We ran rVV10 on triclinic InS2Se (#1) and found that its largest normal-mode wavenumber at the simulation cell's Brillouin-zone center is 326.8 cm-1 and its mixing energy relative to InSe3 and InS3 in the P1 structure is -1.295 meV/atom.

We ran DFT-PBEsol on BaSrI4 (R-3m) and found that its largest normal-mode wavenumber at the simulation cell's Brillouin-zone center is 96.20 cm-1.

We ran r2SCAN+D3(BJ) on LuScS2Cl2 (Pmm2) and found that its largest normal-mode wavenumber at the simulation cell's Brillouin-zone center is 359.8 cm-1.

When SnPb3Se2Te2 (Fmm2) is calculated with PET-OMat-S (machine-learned potential), the largest normal-mode wavenumber at the simulation cell's Brillouin-zone center is 118.3 cm-1 and the mixing energy relative to Pb2SeTe and Sn2SeTe in the Pmm2 structure is 0.837 meV/atom.

When monoclinic Br4Cs2I2Th (#12) is calculated with r2SCAN+D4, the largest normal-mode wavenumber at the simulation cell's Brillouin-zone center is 184.3 cm-1 and the mixing energy relative to Cs2ThI6 and Cs2ThBr6 in the P-3m1 structure is 2.929 meV/atom.

We ran HSEsol on tetragonal AuCl4K2 (#123) and found that its largest normal-mode wavenumber at the simulation cell's Brillouin-zone center is 285.9 cm-1.

When cubic Ca2O6ScTa (#225) is calculated with DFT (LDA), the largest normal-mode wavenumber at the simulation cell's Brillouin-zone center is 935.8 cm-1.

When SnSi (Cm) is calculated with MACE-MPA-0 (machine-learned potential), the largest normal-mode wavenumber at the simulation cell's Brillouin-zone center is 383.0 cm-1.

When monoclinic P2YZr (#12) is calculated with PET-MAD-S 1.6 (machine-learned potential), the largest normal-mode wavenumber at the simulation cell's Brillouin-zone center is 314.2 cm-1.

Experimentally, MnS (α, Fm-3m) has an ordered moment of 5 μB (for Mn, low temperature, neutron diffraction). We ran DFT-PBEsol on tetragonal MnS (#119) and found that its largest normal-mode wavenumber at the simulation cell's Brillouin-zone center is 323.2 cm-1 and its highest spin magnetic moment among all atomic sites is 3.754 Bohr magnetons.

When orthorhombic InSe (#58) is calculated with DFT-PBEsol (remark: doubtful: it relaxed to a cell whose proportions differ from the given one's by over 8%), the largest normal-mode wavenumber at the simulation cell's Brillouin-zone center is 223.2 cm-1.

We ran MACE-MPA-0 (machine-learned potential) on CaMgFe4O6 (C2/m) and found that its largest normal-mode wavenumber at the simulation cell's Brillouin-zone center is 481.6 cm-1.